First-principles data

A sheet of NbOBrI (+0.75% biaxial strain in its plane) was studied in LAK, where its mean electron mass equals 0.61 m_e. Within DFT-LDA, CdSn2ZnO4 in P4mm (on the lattice of MgSn2ZnO4) is found to have a mean electron mass of 0.37 m_e. Within r2SCAN+rVV10, Ge2As2Te5 in P-3m1 (remark: doubtful: the k-points may have missed a band edge, or a crossing of bands) is found to have a mean electron mass of 0.07 m_e. Within GLLB-SC, a freestanding sheet of In4TeSeS2 (εyy = +2%, other strain components zero, y in-plane and ⊥ shortest lattice vector) is found to have a mean electron mass of 0.23 m_e. Al3NP2 in P3m1 was studied in TPSS (remark: doubtful: the gap is so narrow that the bands may be inverted), where its mean electron mass equals 0.18 m_e. Within vdW-DF, PbTiN2 in P4/nmm (remark: doubtful: the gap is so narrow that the bands may be inverted) is found to have a mean electron mass of 0.33 m_e. Within PBE+U, RbLiMn3O6 in C2 (remark: doubtful) is found to have a mean electron mass of 4.31 m_e. Within LDA (VWN), ZrSiC2 in R3m is found to have a mean electron mass of 0.49 m_e. Within RPBE, HfSSe in C2/m (+2.25% shear, axes [010] and [001]) is found to have a mean electron mass of 0.42 m_e. GeSiO4 in I-4m2 was studied in DFT (PBEsol), where its mean electron mass equals 0.38 m_e. AlIn3P4 in P-43m was studied in DFT (PBEsol), where its mean electron mass equals 0.11 m_e. ScGaO3 in R32 was studied in DFT-LDA, where its mean electron mass equals 0.45 m_e. InPS4 in I-4 was studied in DFT (PBEsol), where its mean electron mass equals 0.34 m_e. Within PBE+D3(BJ), Hf2ZrS6 in C2/m (remark: doubtful) is found to have a mean electron mass of 0.58 m_e. SnGe5N8 in R-3m was studied in DFT (PBE), where its mean electron mass equals 0.15 m_e. Within r2SCAN meta-GGA, AlB4N5 in R3m is found to have a mean electron mass of 0.50 m_e. Within DFT (PBE), ZrSiO4 in Cmmm is found to have a mean electron mass of 0.57 m_e. Within RPBE, ferroelectric LiNbO3 in R3c (-0.75% biaxial strain in the (0001) plane) (remark: doubtful) is found to have a mean electron mass of 1.21 m_e. Within r2SCAN meta-GGA, Al4PSbAs2 in I-4 is found to have a mean electron mass of 0.29 m_e. Within DFT (PBEsol), KMgLuH6 in P3m1 is found to have a mean electron mass of 0.46 m_e. Within DFT (PBE), ordered Cd0.25Mg0.75O in P3m1 (+5.4% shear, axes [0001] and [11-20]) is found to have a mean electron mass of 0.33 m_e. Within DFT (PBE), Mg2Zn4SSe5 in P3m1 is found to have a mean electron mass of 0.14 m_e. CdZnSi2O6 in R3 (biaxial ε∥ = +3%, (0001) plane) was studied in PBE+D3(BJ), where its mean electron mass equals 0.28 m_e. A freestanding sheet of antimony trisulfide (Sb2S3) (in-plane uniaxial ε = +2%, ⊥ shortest lattice translation) was studied in DFT (PBEsol), where its mean electron mass equals 0.21 m_e.